r2SCAN predicts that monoclinic Sr2CeNpN4 (P2/m, #10) has a m_e* of 1.10 m₀.
r²SCAN+rVV10 gives SiSe2 (P21/c) a m_e* of 0.64 m₀.
r2SCAN predicts that monoclinic Li2PbRh2O6 (C2/m, #12) has a m_e* of 0.88 m₀.
r²SCAN+rVV10 gives orthorhombic BaSn4Te5 (Immm, #71) a m_e* of 0.14 m₀.
r²SCAN+rVV10 gives SiH2Cl2 (Fdd2) a m_e* of 0.76 m₀.
r²SCAN+rVV10 predicts that monoclinic Y2I3 (C2/m, #12) has a m_e* of 1.20 m₀.
r2SCAN predicts that monoclinic Pb2Nb2O3(SeO3)4 (C2/c, #15) has a m_e* of 15.00 m₀.
r²SCAN+rVV10 predicts that K2PaTe3 (C2/m) has a m_e* of 21.00 m₀.
r2SCAN gives Tl2CaSnO6 (R3) a m_e* of 0.26 m₀.
r2SCAN gives orthorhombic CaCuScSe3 (Cmcm, #63) a m_e* of 0.84 m₀.
r2SCAN predicts that monoclinic NaYP4O12 (P21/c, #14) has a m_e* of 0.59 m₀.
r²SCAN+rVV10 gives LaCeSiCl2 (P3m1) a m_e* of 0.43 m₀.
r²SCAN+rVV10 predicts that AgGa2AsSe2 (I-4m2) has a m_e* of 0.08 m₀.
r2SCAN gives triclinic SrGaS3 (P-1, #2) a m_e* of 0.96 m₀.
r²SCAN+rVV10 gives triclinic C10H24Br3HgN (P-1, #2) a m_e* of 1.30 m₀.
r²SCAN+rVV10 predicts that monoclinic C8H22N2O7 (P21, #4) has a m_e* of 13.00 m₀.
r²SCAN+U predicts that maricite NaMnPO4 has a m_e* of 0.50 m₀.
r2SCAN predicts that SrYAgS3 (P21/m) has a m_e* of 0.51 m₀.
r²SCAN+U predicts that CaSc2VO6 (P1) has a m_e* of 13.00 m₀.
r2SCAN predicts that HfTiO4 (Cmmm) has a m_e* of 1.20 m₀.
r²SCAN+rVV10 gives triclinic C26H29NO6 (P1, #1) a m_e* of 19.00 m₀.
r²SCAN+rVV10 gives monoclinic CdSbO2F (P21/m, #11) a m_e* of 1.30 m₀.
r²SCAN+U+rVV10 gives monoclinic Mn2F7 (C2/c, #15) a m_e* of 0.94 m₀.
r²SCAN+rVV10 gives In2GaI3 (Immm) a m_e* of 0.29 m₀.